First-principles data

CeGd2Au2 (space group Pbam) was studied in r²SCAN, where its maximum local moment m_max equals 7.21 Bohr magnetons, its magnetic polarization J equals 0.00 T, its spin polarization ratio at the Fermi energy (absolute value) equals 0.0 % and its energy advantage of parallel spin alignment over the best alternative arrangement equals -5 meV per magnetic atom.

Within r2SCAN+U, cesium tungsten chloride (CsWCl6) (space group C2/c) (remark: the magnetic order is undecided) is found to have a maximum local moment m_max of 0.64 Bohr magnetons, a magnetic polarization J of 0.05 T and an energy advantage of parallel spin alignment over the best alternative arrangement of 0.0 meV per magnetic atom.

rubidium silver copper fluoride (Rb2AgCuF6) (space group P4/mbm) was studied in r2SCAN+rVV10, where its maximum local moment m_max equals 0.71 Bohr magnetons, its magnetic polarization J equals 0.00 T, its spin polarization ratio at the Fermi energy (absolute value) equals 0.0 % and its energy advantage of parallel spin alignment over the best alternative arrangement equals -18 meV per magnetic atom.

lutetium chromium fluoride (LuCrF5) (space group C2/c) was studied in r2SCAN+U+rVV10 (remark: the magnetic order is undecided), where its maximum local moment m_max equals 3.02 Bohr magnetons, its magnetic polarization J equals 0.42 T and its energy advantage of parallel spin alignment over the best alternative arrangement equals 0.0 meV per magnetic atom.